r2SCAN predicts that a dilute Cr solute in PrRhIn5 (P4/mmm) (remark: it replaces Rh; with a chemical potential of -1.67 eV for the replaced atom) has a solution energy referenced to the solute's elemental chemical potential of 0.38 eV.
r2SCAN gives dilute oxygen substituting for boron in orthorhombic B4NbSc (#71) (remark: with a chemical potential of -1.15 eV for the replaced atom) a solution energy referenced to the solute's elemental chemical potential of 0.48 eV.
r2SCAN predicts that a single copper impurity atom in hexagonal HfMn6Sn6 (#191) (remark: it replaces Mn; with a chemical potential of -0.1 eV for the replaced atom) has a solution energy referenced to the solute's elemental chemical potential of 0.25 eV.
r2SCAN predicts that a single silver impurity atom in α-Ti (remark: it replaces Ti) has a solution energy referenced to the solute's elemental chemical potential of 0.34 eV, a solution energy referenced to the solute chemical potential at saturation of 0.47 eV, a solute misfit volume of -0.8 Å³ per solute atom and a maximum binding energy between the solute and a neighbouring vacancy of 0.33 eV.
r2SCAN gives a single ruthenium impurity atom in rutile IrO2 (remark: it replaces Ir; with a chemical potential of -0.65 eV for the replaced atom) a solution energy referenced to the solute's elemental chemical potential of -1.47 eV.
r2SCAN gives a single molybdenum impurity atom in D03 Co3Fe (remark: it replaces Fe; with a chemical potential of -0.44 eV for the replaced atom) a solution energy referenced to the solute's elemental chemical potential of 1.04 eV.
r2SCAN predicts that a single bismuth impurity atom in orthorhombic Co2Si (#62) (remark: it replaces Si; with a chemical potential of -0.96 eV for the replaced atom) has a solution energy referenced to the solute's elemental chemical potential of 3.41 eV.
r2SCAN predicts that a dilute Co solute in TiAl3 (I4/mmm) (remark: it replaces Al; with a chemical potential of -0.34 eV for the replaced atom) has a solution energy referenced to the solute's elemental chemical potential of -0.08 eV.
r2SCAN gives a single chromium impurity atom in tetragonal B4CaCo4La (#123) (remark: it replaces Co; with a chemical potential of -0.12 eV for the replaced atom) a solution energy referenced to the solute's elemental chemical potential of 1.29 eV.
r²SCAN+rVV10 gives a single manganese impurity atom in orthorhombic Cu2GeTe3 (#44) (remark: it replaces Ge; with a chemical potential of -0.14 eV for the replaced atom) a solution energy referenced to the solute's elemental chemical potential of -0.94 eV.
r2SCAN gives a dilute W solute in YSi2 (P6/mmm) (remark: it replaces Si; with a chemical potential of 0.0 eV for the replaced atom) a solution energy referenced to the solute's elemental chemical potential of 0.82 eV.
r2SCAN predicts that a single indium impurity atom in delta-AuSn (#194) (remark: it replaces Sn; with a chemical potential of -0.26 eV for the replaced atom) has a solution energy referenced to the solute's elemental chemical potential of -0.64 eV.